First-principles data

| Compound | Space group | System | Theory | Remark | Result |
|---|---|---|---|---|---|
| solid Sn(C4H10Se)2Cl4 (C4H10Se has SMILES CC[Se]CC) | - | molecular solid, space group: P21/c, formula units per primitive cell: 2 | rev-vdW-DF2 | - | crystal density 2.137 g/cc; length of the unique-axis lattice vector 11.525 Å; wavenumber of the softest optical mode at Γ 16 1/cm |
| pristine monoclinic HfO₂(1̄11) slab after adding 5.3 HF per nm² as adsorbate | - | removal of one surface atom as HfF4(g), simulation cell with a 1.31 nm² cross-section parallel to the surface | HSE06//r2SCAN+rVV10 | not checked against measurements; a rebuilt layer, which a real surface needn't reach; an upper bound | energy cost of removal at the easiest site found, with any ligands abstracted from the surface 6.02 eV |
| CH₂CCH₂ adsorbate on Ru(0001) | - | - | RPBE//rev-vdW-DF2 | the same calculation in rev-vdW-DF2 missed its lab check | adsorption energy (negative values indicate binding) -1.46 eV; formation energy (reference species: CH₄(g), H₂(g)) 3.38 eV |
| interstitial H in a-InGaZnO₄ at a reduced density of 5.24 g/cm³ | - | 168-atom supercell, sample 4, EF at the CBM, referenced to ½H₂ | DFT (r2SCAN) | a learned potential made the glass; not checked against measurements | formation energy at the most stable site in charge state +1 -1.16 eV; energy of formation at the most favourable site (charge -1, only the hydride included at -1) 0.63 eV; defect formation energy at the lowest-energy site (q = -1, OH beside two trapped electrons) -0.21 eV |
| beta-silicon nitride | - | V_N–Si_N, charge state +2, N site with 3 Si neighbours at 1.73–1.74 Å and N site with 3 Si neighbours at 1.73 Å | DFT (r2SCAN) | such values missed their lab check; the frozen core may make Si's shifts 10 to 20% too large | initial-state Si 2p core-level shift ΔEB with respect to the perfect crystal for the atom at 3.4 Å from the defect centre 1.29 eV; initial-state Si 2p core-level shift ΔEB with respect to the perfect crystal for the atom at 3.7 Å from the defect centre 1.40 eV |
| bare W(110) slab | - | MoO2Cl2 adsorbed on a full inhibitor layer of 3-hexyne (bound by hexyne → C6H9* + ½ H2; 3.4 per nm²), A = 1.48 nm², P = 10 Pa | transition-state theory on optB88-vdW//r2SCAN+rVV10 | not checked against measurements; with estimated vibrations | base-10 logarithm of the equilibrium fractional coverage of the intact adsorbate at 400 °C, without reactions -8.3 |
| gaseous La(tBu)Cl2 | - | name: (tert-butyl)dichlorolanthanum | ωB97X-D3(BJ) | - | Hirshfeld atomic charge of La 0.80 e; Hirshfeld charge q(tBu) -0.09 e; Hirshfeld charge q(Cl) per atom -0.36 e |
| (110) facet of MgF₂ | - | reaction Mg* + 2 F* + SiH4(g) → Mg vacancy + MgHF(g) + SiH3F(g) at a top Mg atom (originally bonded to 5 F), simulation cell with a 1.58 nm² cross-section parallel to the surface | ωB97M-V//r2SCAN+rVV10 | r2SCAN+rVV10 missed its lab check on which materials etch | ΔE_rxn per atom removed (overall reaction) 6.40 eV |
| bare Cu(111) slab | - | reaction C6H4N3* + H2 → benzotriazole + H* at a full inhibitor layer of benzotriazole (bound by benzotriazole → C6H4N3* + ½ H2; 4.7 per nm²), cell footprint 1.48 nm² | rev-vdW-DF2//r2SCAN+rVV10 | r2SCAN+rVV10 missed its lab check on layers' densities and losses | ETS relative to the separated reactants 0.55 eV; max ΔE‡ from a minimum on the path 0.33 eV; ΔE_rxn (separated reactants → adsorbed products) -0.37 eV |
| dissociative electron attachment to gas-phase Rh(NH₂) giving Rh⁻ + NH₂ | - | - | B2GP-PLYP-D3(BJ)//ωB97X-D3(BJ) | not checked against measurements; an atom's spin-orbit lowering may be too small | thermochemical reaction threshold ΔE(0 K) 1.52 eV |
| gas-phase dissociative ionization e⁻ + BCl3(py) → BCl3⁺ + pyridine + 2 e⁻ | - | py: pyridine | r2SCAN-D4//ωB97X-D3(BJ) | not checked against measurements | thermochemical reaction threshold ΔE(0 K) 12.24 eV |
| amorphous In-Ga oxide (In:Ga = 3:1) | - | O atom (bonded to 4 In; 2.94 Å from the defect) at an O vacancy (charge 0; the missing O was bonded to 2 In and 2 Ga; nearest metals Ga at 1.8 Å, In at 1.9 Å, Ga at 2.2 Å, In at 2.7 Å and Ga at 3.3 Å) | DFT (r2SCAN) | not checked against measurements; a learned potential made the glass; it may ionize in a larger cell; with the core hole its sign may differ | O 1s BE shift (initial state only) vs. mean O BE of the defect-free film 0.10 eV; initial-state O 1s core-level binding energy shift relative to the same atom in the defect-free structure -0.09 eV |
| cubic ruthenium aluminide | Pm3̄m, no. 221 | unsupported 0.63-nm-thick nanosheet with (110) faces, made, 3-layer slab | DFT (r2SCAN) | not checked against measurements | excess energy with respect to bulk at 0 K 0.632 eV atom⁻¹; energy relative to bulk, normalised to the nominal surface area (T = 0 K) 2.41 J/m2 |
| α-Al2O3 | R-3c | vacancy of O, charge +1, spin 1/2, about C2 symmetry, nucleus: O with 4 Al at 1.87 to 1.96 Å, 3.25 Å from the atom with the most spin, mean of 2 alike | hybrid DFT (HSE06) | - | PAW-sphere p spin population of the atom 0.020 electrons |
| bare GaAs(110) | - | C atom (in CH3; bonded to 3 H, and to Ga of the surface) of reacted GaMe3 (split into C2H6Ga (on As) and CH3 (on Ga)), coverage 0.74 per nm² | PBEsol ΔSCF on r2SCAN+rVV10 geometries | not checked against measurements; other products may be lower | ΔEB(C 1s) relative to gas-phase TMGa (C bound to 3 H and Ga) -1.57 eV |
| solid Ga2(tmeda)(Me)6 | - | molecular solid, space group: P21/c, formula units per primitive cell: 2 | rev-vdW-DF2 | this method missed its lab check on differences between like compounds | vibrational zero-point energy of the vapour relative to the solid -5.1 kJ mol⁻¹ |
| B2 LaTl | - | r²SCAN geometry | DFT-PBEsol | - | ρ₀λ product (constant mean free path approximation) 22.2 ×10⁻¹⁶ Ω m² |
| gas-phase reaction MoCl5Br → MoCl5 + Br | - | - | a collision-limit estimate on PBE0-D3(BJ) | not checked against measurements | log10 of an upper bound on the high-pressure rate constant in s⁻¹ at 200 °C 9.5; log10 of an upper bound on the high-pressure rate constant in s⁻¹ at 300 °C 10.8; log10 of an upper bound on the high-pressure rate constant in s⁻¹ at 400 °C 11.7 |
| Hf(NEtMe)4 adsorbed on amorphous SiO2 with 4.1 F per nm² | - | molecularly adsorbed at 0.69 per nm² | r2SCAN+rVV10 | one small patch, and a learned potential made the glass; the surface is metastable, as it has a lower form | surface preparation energy (distortion to the adsorption geometry) 2.84 eV; adsorbate strain energy (distortion/interaction analysis) 1.20 eV; interaction energy of the strained adsorbate and surface in the distortion/interaction analysis -5.41 eV; nonlocal correlation contribution to the adsorption energy (dispersion) -0.78 eV |
| the gas-phase abstraction Ni(dmap)2 + H → Ni(CH3N(CH3)CH2C(CH3)O)(dmap) + H2 | - | dmap: 1-dimethylamino-2-propoxide | ωB97X-D3(BJ) | - | ΔS‡ (298 K, 1 bar, doublet path, vs. separated reactants) -85.6 J/(mol K); ΔZPE‡ (doublet, relative to separated reactants) -1.5 kJ mol⁻¹ |
| otherwise clean silicon (001)-(2×1) surface whose top atomic layer is germanium | - | reaction C2H5* → H* + C2H4(g) (β-hydride elimination; the group's β H atom goes to a surface Ge atom that is two bonds from its site) at the two atoms of one dimer (Ge-C2H5 and Ge-H), cell cross-section 2.36 nm² parallel to the surface | rev-vdW-DF2//r2SCAN+rVV10 | not checked against measurements; a state with two lone dangling bonds may have a lower, spin-polarized form; its electronic state is in doubt | reaction energy to the separated products 2.00 eV; product desorption energy 0.73 eV |
| fluorinated rutile TiO₂(110) (5.2 terminal F/nm², 5.2 bridging F/nm²) | - | etch step *TiF2 + *O + HF(g) + HF(g) → *TiF2-F + *O-H + HF(g) (HF splitting its H-F bond over TiF2 and O, with a second HF as the proton's relay), site with one Ti having initial d(Ti–O) = 1.86, 1.90, 1.90, 2.02 Å and d(Ti–F) = 1.97, 1.97 Å, cell area 1.15 nm² | rev-vdW-DF2//r2SCAN+rVV10 | not checked against measurements; a better way to the gas may need less; sensitive to the slab's thickness; the surface is metastable, as it has a lower form | overall energy barrier, desorption included (largest energy rise from any state to any later state) 1.16 eV |
| orthorhombic NbRh | Pmma, no. 51 | - | DFT-PBEsol | not checked against measurements; the lattice has imaginary phonons at 295 K in one or more functionals | squared Drude plasma frequency (ħω_p)² along a 20.0 eV²; (ħω_p,b)² 36.2 eV²; square of the intraband plasma energy along the c axis 35.0 eV² |
| solid Tl(Me)3 | - | molecular crystal, space group P-1 | rev-vdW-DF2 | this method missed its lab check on differences between like compounds; melting and decomposition are ignored; this method overstates metal-organics' vapor pressures, on average over tenfold; this functional's sublimation energies depend on the pseudopotentials | log10 of the vapor pressure in Pa at -75 °C -0.9; log10 of the vapor pressure in Pa at -25 °C 2.3; log10 of the vapor pressure in Pa at 25 °C 4.3; sublimation point at 1 Torr 245 K |
| (101̄0) face of GaN with no preadsorbed species | - | etch step PF3(g) → F (on 1 Ga) + PF2 (on 1 Ga and 1 N) (PF3 breaking its P-F bond), computational cell spanning 0.99 nm² in the surface plane | r2SCAN+rVV10 | the path starts from an adduct | zero-point energy term in the adsorption energy of the pre-reaction complex 0.05 eV |
| CaSn3 | Pm-3m | r2SCAN structure | hybrid DFT (HSE06) | the lattice has imaginary phonons at 295 K in one or more functionals | ρ₀λ product (constant mean free path approximation) 19.7 ×10⁻¹⁶ Ω m² |
| a Si dangling bond (backed by three O) with B in place of the Si near the interface of SiO2 on Si0.75Ge0.25(110) strained to Si | - | 4.3 Å into the amorphous SiO2 from interface 2 | HISS | one site in one model; not checked against measurements | passivation reaction energy (negative if exothermic) exchanging atoms with α-rhombohedral B and Si (Fermi level at mid-gap of Si0.75Ge0.25) -1.53 eV |
| amorphous oxide with a metal composition of In:Ga:Zn = 1:1:4 | - | Zn atom (bonded to 4 O; 1.72 Å from the defect) at an O vacancy (charge 0; the missing O was bonded to 2 Ga and 1 Zn; nearest metals Ga at 1.4 Å, Ga at 1.6 Å, Zn at 1.7 Å, Ga at 3.1 Å and Ga at 3.5 Å) | LAK on r2SCAN geometries | such values missed their lab check; a learned potential made the glass | ⁶⁷Zn quadrupole coupling C_Q (eQV_zz/h) 14.1 MHz |
| Pt3Ti | Pm-3m | coherent twin boundary on (111) | PBEsol on r2SCAN geometries | not checked against measurements | fault energy per unit area -45.0 mJ/m² |
| reaction TiCl4* + SiCl3* → TiCl3* + SiCl4* on Si-terminated C49-TiSi2(021) (axes a < c < b) | - | - | rev-vdW-DF2 | this method puts whole depositions too far uphill; the surface itself rearranges | ΔE of reaction with adsorbates at infinite separation -0.18 eV |
| fragmentation of adsorbed AlH(CH₃)Cl into AlHCl and CH₃ adspecies on Al-terminated Al₃Ti(110) | - | - | rev-vdW-DF2 | this method puts whole depositions too far uphill | ΔE of reaction with adsorbates at infinite separation 0.46 eV |
| tetragonal dihafnium silicide | I4/mcm, no. 140 | r²SCAN geometry | r2SCAN + SOC + Boltzmann transport with a constant mean free path | the same calculation in r2SCAN missed its lab check; so anisotropic that a polycrystal's value can lie far from the mean | effective carrier density derived from the magnitude of the averaged Hall coefficient at 295 K 1.34 ×10²² cm⁻³; carrier Hall mobility normalised to a mean free path of 1 nm at 295 K 2.23 cm²/Vs |